DFT results

Crystal, Symmetry, Case, experiment, Functional, Remark, Result
sigma-5 (310)[001] symmetric tilt grain boundary in fcc Rh with S impurity, -, A = 0.91 nm² per solute, -, r2SCAN, this method missed its lab check, segregation energy from a substitutional site in bulk Rh (negative if bound) (most stable site) -1.84 eV
oxygen vacancy complexed with 2 H in the vicinity of the interface of amorphous Al2O3 with bixbyite-type In2O3(001), -, at a depth of 4.7 Å from interface 1 in bixbyite In2O3, -, r2SCAN, one site in one model; the passivant doesn't stay bonded at the defect; this method missed its lab check, O-H bond length (charge state +4) 0.975 Å; harmonic O-H stretch wavenumber (charge state +4) 3514 cm-1; anharmonic O-H stretch wavenumber (charge state +4) 3249 cm-1; harmonic O-D stretch wavenumber (charge state +4) 2558 cm-1; anharmonic O-D stretch wavenumber (charge state +4) 2419 cm-1
S substituting for Ti at the coincidence interface of C54 TiSi2(001) with Ru(0001), -, "one solute atom per 0.79 nm², matched at 1:3 surface cells, rotated by 29.9°, Ru strained by 2% and 1.4%, with a the shortest axis and c the longest", -, r2SCAN, "this method missed its lab check; an idealized interface, with no sites tried inside the Ru; the conductor would break within itself first", Rice-Wang change in the work of separation per solute atom (negative if embrittling) (solute on the Ru fracture surface) -4.43 eV; change in the work of separation per area (solute on the Ru fracture surface) -0.90 J/m²
Si, -, "complex formed by a gallium substitutional and a tin substitutional, charge 0, spin 1/2, about C3v symmetry, nucleus: Si with 4 Si at 2.35 to 2.36 Å, 5.97 Å from the atom with the most spin, mean of 3 alike", -, DD-PBE0 on HSE06 geometries, probably depends on the cell's size, net spin on the atom (in its Voronoi cell) 0.027 electrons
neutral Nb atom interacting with a neutral Xe atom in vacuum, -, "b = 0 trajectory on the lowest electronic state found, as a function of relative translational energy", -, scalar-relativistic LDA, not checked against measurements, distance of closest approach (at 1 eV) 2.272 Å; distance of closest approach (at 3 eV) 2.103 Å; distance of closest approach (at 10 eV) 1.850 Å; distance of closest approach (at 30 eV) 1.576 Å; distance of closest approach (at 100 eV) 1.260 Å; distance of closest approach (at 300 eV) 0.974 Å
a-HfO2 (6.7 OH/nm²), -, "reaction HfCl4 → HfCl3* + Cl* at a full inhibitor layer of iodoethane (bound by EtI → C2H5* + I*; 1.7 per nm²), less one molecule per cell,, supercell area 1.19 nm², p_gas = 10 Pa", -, transition-state theory on HSE06-D3(BJ)//r2SCAN+rVV10, "not checked against measurements; one patch of a glass that a learned potential made; the product can fall back, so it assumes a further step that takes 1 s; with estimated vibrations", "log10 of the net rate per site in s⁻¹, ignoring competing reactions (150 °C) -14.6; log10 of the net rate per site in s⁻¹, ignoring competing reactions (250 °C) -11.6; log10 of the net rate per site in s⁻¹, ignoring competing reactions (350 °C) -9.6"
WC, No. 187, "self-supporting film (orientation (11-20), thickness 0.73 nm), 5 monolayers", -, r2SCAN, "not checked against measurements; magnetic here, unlike the bulk, perhaps spuriously", excess energy over the bulk crystal (0 K) 0.715 eV/atom; excess energy per nominal surface area (0 K) 3.99 J/m²
gas-phase reaction Al(OMe)3 → AlH(OMe)2 + HCHO, -, -, -, ωB97M-V//PBE0-D3(BJ), not checked against measurements, reaction enthalpy at 298 K 207.8 kJ/mol; Gibbs energy of reaction at 298 K and 1 bar 160 kJ/mol; Gibbs energy of reaction at 500 K and 1 bar 125 kJ/mol; Gibbs energy of reaction at 700 K and 1 bar 90 kJ/mol
gas-phase reaction CH2CHCHCCCH2 → CH2CHCCCCH2 + H, -, -, -, a collision-limit estimate on PBE0-D3(BJ) with Lindemann falloff, not checked against measurements, "log10 of an upper bound on the rate constant in s⁻¹ (300 °C, in 100 Pa of N2) -14.9"
Zr, P63/mmc, neutral Zr vacancy, "Zr (β (bcc), Im-3m): vacancy formation energy 1.75 eV", r2SCAN+rVV10 on rescaled r2SCAN geometries, not checked against measurements, formation energy 2.4 eV
amorphous indium gallium zinc oxide with an atomic ratio of In:Ga:Zn = 2:1:3, -, "O atom (bonded to 1 In, 1 Ga and 2 Zn; 3.90 Å from the defect) at an O vacancy (charge +2; the missing O was bonded to 2 In and 2 Zn; nearest metals Zn at 2.5 Å, Zn at 2.5 Å, In at 2.5 Å, In at 3.0 Å and Zn at 3.1 Å)", -, LAK on r2SCAN geometries, such values missed their lab check; a learned potential made the glass, quadrupole coupling C_Q of ¹⁷O -1.96 MHz
a single H adatom on bare TiN(100), -, -, -, r2SCAN+rVV10, the program warned about an electronic state, distance to the nearest Ti atom (at the easiest hop's saddle) 2.08 Å; height above the clean surface's outermost atom (at the easiest hop's saddle) 1.51 Å; Bader charge (at the easiest hop's saddle) -0.53 e; magnitude of its Hirshfeld spin moment (at the easiest hop's saddle) 0.00 μB